Simulation summary

## KAu<sub>2</sub>P<sub>2</sub> (No. 139)
DFT-r2SCAN results
calculated density: 8.289 g/cm³
mean distance to the closest neighbouring atom: 2.601 Å
lattice parameter a: 4.460 Å
c: 9.969 Å
Au-site bond length averaged over the 4 nearest neighbours: 2.628 Å

## Al5As4Sb (I-4m2)
DFT-r2SCAN results
calculated density: 3.832 g/cm³
mean distance to the closest neighbouring atom: 2.489 Å
lattice parameter a: 4.089 Å
c: 28.85 Å
Al-site bond length averaged over the 4 nearest neighbours: 2.503 Å

## VSbO<sub>5</sub> (No. 129)
HSE06+D3 results
calculated density: 4.363 g/cm³
mean distance to the closest neighbouring atom: 1.784 Å
lattice parameter a: 6.717 Å
Sb-site bond length averaged over the 4 nearest neighbours: 1.871 Å

## rock-salt barium oxide (No. 225), -0.5% biaxial strain in the (110) plane
DFT-HSE06 results
calculated density: 6.052 g/cm³
mean distance to the closest neighbouring atom: 2.751 Å
minimum first-shell distance around O: 2.751 Å
maximum distance from O to its first-shell neighbors: 2.766 Å
strain along the (110) plane normal: 0.580 %
experiment: unstrained BaO (halite type, Fm-3m): density = 6.02 g/cm³

## NaLi<sub>3</sub>Cl<sub>3</sub>Br (No. 221)
DFT-r2SCAN results
calculated density: 2.487 g/cm³
mean distance to the closest neighbouring atom: 2.678 Å
lattice parameter a: 5.356 Å
mean Li–neighbor distance (6 nearest neighbors): 2.678 Å
mean Na–neighbor distance (6 nearest neighbors): 2.678 Å

## NbNiSi (No. 186)
DFT-PBEsol results
calculated density: 7.358 g/cm³
mean distance to the closest neighbouring atom: 2.416 Å
lattice parameter a: 3.990 Å
c: 5.883 Å
Nb-site bond length averaged over the 14 nearest neighbours: 2.769 Å

## Be<sub>3</sub>CdSeTe<sub>3</sub> (No. 160)
DFT-r2SCAN results
calculated density: 5.184 g/cm³
mean distance to the closest neighbouring atom: 2.419 Å
lattice parameter a: 4.051 Å
c: 40.65 Å
Cd-site bond length averaged over the 4 nearest neighbours: 2.747 Å

## Be6Te5O (P31m)
DFT-r2SCAN results
calculated density: 5.087 g/cm³
mean distance to the closest neighbouring atom: 2.109 Å
lattice parameter a: 6.570 Å
c: 6.182 Å
mean O–neighbor distance (4 nearest neighbors): 1.734 Å
mean Te–neighbor distance (4 nearest neighbors): 2.475 Å

## AuSb (P21/m)
DFT-PBEsol results
calculated density: 12.09 g/cm³
mean distance to the closest neighbouring atom: 2.805 Å
lattice parameter a: 4.192 Å
b: 3.881 Å
c: 5.603 Å
β angle of the conventional unit cell: 106.2 degrees

## CMoN₃Zr₃ (Amm2)
DFT-r2SCAN results
calculated density: 7.455 g/cm³
mean distance to the closest neighbouring atom: 2.223 Å
lattice parameter a: 3.222 Å
b: 6.409 Å
c: 9.141 Å
Mo-site bond length averaged over the 6 nearest neighbours: 2.284 Å

## CsLi<sub>2</sub>Au<sub>3</sub>Br<sub>6</sub> (No. 12)
DFT-r2SCAN results
calculated density: 5.035 g/cm³
lattice parameter a: 7.721 Å
b: 13.26 Å
β angle of the conventional unit cell: 104.8 degrees
Li-site bond length averaged over the 6 nearest neighbours: 2.771 Å

## SnPbGe<sub>7</sub>Si (No. 8)
DFT-r2SCAN results
calculated density: 5.667 g/cm³
mean distance to the closest neighbouring atom: 2.496 Å
lattice parameter a: 21.55 Å
b: 4.136 Å
c: 5.896 Å
β angle of the conventional unit cell: 105.9 degrees

## NbNi6Cd (P4/mmm)
DFT-r2SCAN results
calculated density: 9.462 g/cm³
mean distance to the closest neighbouring atom: 2.552 Å
lattice parameter a: 3.668 Å
c: 7.270 Å
Nb-site bond length averaged over the 12 nearest neighbours: 2.556 Å

## W3Te5Se (Cm)
r²SCAN+rVV10 results
calculated density: 9.311 g/cm³
mean distance to the closest neighbouring atom: 2.639 Å
lattice parameter a: 6.066 Å
b: 10.50 Å
c: 7.374 Å
β angle of the conventional unit cell: 105.6 degrees

## SrCaAgAs (No. 216)
DFT-r2SCAN results
calculated density: 4.942 g/cm³
mean distance to the closest neighbouring atom: 3.236 Å
lattice parameter a: 7.473 Å
As-site bond length averaged over the 8 nearest neighbours: 3.236 Å

## TiNbMoSi (No. 99)
DFT-r2SCAN results
calculated density: 7.017 g/cm³
mean distance to the closest neighbouring atom: 2.728 Å
lattice parameter a: 3.313 Å
c: 5.710 Å
Si-site bond length averaged over the 14 nearest neighbours: 2.912 Å

## ordered GaAs<sub>0.8</sub>Sb<sub>0.2</sub> (No. 44)
DFT-r2SCAN results
calculated density: 5.353 g/cm³
mean distance to the closest neighbouring atom: 2.471 Å
lattice parameter a: 4.078 Å
b: 20.37 Å
c: 5.751 Å
Ga-site bond length averaged over the 4 nearest neighbours: 2.496 Å

## TaW<sub>2</sub>NbP<sub>4</sub> (No. 187)
DFT-r2SCAN results
calculated density: 10.51 g/cm³
mean distance to the closest neighbouring atom: 2.480 Å
lattice parameter a: 3.274 Å
c: 13.02 Å
Nb-site bond length averaged over the 6 nearest neighbours: 2.528 Å

## BeS<sub>2</sub> (No. 205)
DFT-r2SCAN results
calculated density: 2.848 g/cm³
mean distance to the closest neighbouring atom: 2.155 Å
lattice parameter a: 5.546 Å
average distance from the S site to the atoms in its nearest-neighbour shell: 2.065 Å

## K<sub>3</sub>TlBr<sub>4</sub> (No. 221)
DFT-r2SCAN results
calculated density: 3.656 g/cm³
mean distance to the closest neighbouring atom: 3.314 Å
lattice parameter a: 6.629 Å
mean K–neighbor distance (6 nearest neighbors): 3.314 Å
mean Tl–neighbor distance (6 nearest neighbors): 3.314 Å

## TaMoRhPt (No. 47)
DFT-PBEsol results
calculated density: 15.84 g/cm³
mean distance to the closest neighbouring atom: 2.751 Å
lattice parameter a: 3.886 Å
b: 3.897 Å
c: 3.979 Å
Rh-site bond length averaged over the 12 nearest neighbours: 2.772 Å

## phi-AgIn2 (I4/mcm)
DFT-r2SCAN results
calculated density: 8.323 g/cm³

## V<sub>2</sub>Mo (No. 164)
DFT-r2SCAN results
calculated density: 7.821 g/cm³
mean distance to the closest neighbouring atom: 2.582 Å
lattice parameter a: 4.220 Å
c: 2.724 Å
Mo-site bond length averaged over the 8 nearest neighbours: 2.618 Å

## SrMgIrGa (R3m)
DFT-r2SCAN results
calculated density: 6.562 g/cm³
mean distance to the closest neighbouring atom: 2.752 Å
lattice parameter a: 4.366 Å
c: 17.19 Å
Ir-site bond length averaged over the 6 nearest neighbours: 2.614 Å